Calculated properties

## diamond cubic Si, Sn_Si–S_Si center, global-minimum configuration found for each charge state
r2SCAN results
relaxation volume (charge 0): 9.8 Å³
slope of the formation energy with tensile biaxial strain in the (001) plane (charge 0): -75 meV/%
slope of the formation energy with tensile strain under uniaxial stress along [110] (charge 0, minimum over orientations): -49 meV/%
slope of the formation energy with tensile strain under uniaxial stress along [110] (charge 0, maximum over orientations): -22 meV/%

## hydroxylated (-111) face of monoclinic-phase HfO₂ bearing 2.3 terminal and 2.3 bridging OH groups per square nanometer, I atom (bonded to H, and to Hf of the surface) of intact adsorbed HI, coverage = 0.76/nm2
r2SCAN ΔSCF on r2SCAN+rVV10 geometries results
remark: its lab check passed, but had no case like this; at best metastable, as a reacted form is lower
core-level I 3d5/2 binding energy (from the vacuum level of the adsorbate-free surface, calibrated to one measured line): 626.34 eV

## amorphous indium gallium zinc oxide with an atomic ratio of In:Ga:Zn = 1:4:1, Ga atom (with a share of the trapped electrons; neighbours O at 1.93, 1.97, 2.05 and 2.09 Å; nearest metal Ga at 2.54 Å; 1.73 Å from the defect) at an O vacancy (charge 0; the missing O was bonded to 2 Ga; nearest metals Ga at 1.7 Å, Ga at 1.7 Å, Zn at 2.7 Å, Ga at 2.9 Å and Zn at 3.1 Å)
r2SCAN results
remark: a learned potential made the glass
gain of s electrons in the atom's sphere (relative to the same atom without the defect): 0.09

## wurtzite AlN in P6₃mc, Nᵢ–B_Al center, charge +2, spin 1/2, about Cs symmetry, nucleus: N with 1 N at 1.41 Å and 3 Al at 1.94 to 2.21 Å, 1.41 Å from the atom with the most spin
HSE06 results
principal ¹⁴N hyperfine value (smallest in size): -4.99 MHz
principal ¹⁴N hyperfine value (middle in size): -5.78 MHz
principal ¹⁴N hyperfine value (largest in size): 17.0 MHz
core-polarization part of the isotropic ¹⁴N hyperfine coupling: -6.17 MHz